{"formula": "MnCuO2", "sg": "I4122", "xc": "WC", "remark": "doubtful: it includes the strain energy of another functional's geometry", "alloy formation enthalpy from the P42/mmc parent compounds CuO and MnO [meV per atom]": -96.89}